TiWRe in I4mm by r2SCAN+rVV10 → net moment 0.00 μB per atom
cubic MnAcO$_3$ in Pm-3m, No. 221 by DFT (r2SCAN) → net moment 0.80 μB per atom
rhombohedral NbLi$_7$O$_6$ in R3, No. 146 by r2SCAN+rVV10 → net moment 0.00 μB per atom
NaNd4Se5 in I4/m by DFT (r2SCAN) (remark: 4f moments left out) → net moment 0.00 μB per atom
ZrTi3Ge2 in I4mm by DFT (r2SCAN) → net moment 0.00 μB per atom
cubic Pd$_3$LaS$_4$ in Pm-3n, No. 223 by DFT (r2SCAN) → net moment 0.00 μB per atom
tetragonal Ag$_3$PdLi in I4mm, No. 107 by r2SCAN+rVV10 → net moment 0.00 μB per atom
rhombohedral Ag$_2$ZnC$_2$O$_6$ in R-3, No. 148 by hybrid DFT (HSE06) → net moment 0.00 μB per atom
monoclinic Zr$_3$In$_2$Te$_6$ in C2/m, No. 12 by r2SCAN+rVV10 → net moment 0.00 μB per atom
Ta2Nb in P-3m1 by DFT (r2SCAN) → net moment 0.00 μB per atom
cubic vanadium metal in Im-3m, No. 229 by r2SCAN+rVV10 → net moment 0.00 μB per atom
ZnTi$_2$N MAX phase by DFT (r2SCAN) → net moment 0.00 μB per atom